Simulation summary

DD-r²SCANH run on BeZnO2 (I-42d) finished: calculated band gap = 5.8 eV
SOGGA run on ordered CdS0.5Se0.5 (No. 166) finished: calculated band gap = 0.0 eV
DD-RSH-CAM run on C14H12N2O4 (No. 2), +1.6% biaxial strain parallel to (001) finished: calculated band gap = 5.8 eV
HSE run on Co7Ag (No. 225), constrained to the Rh7Ag lattice finished: calculated band gap = 0.0 eV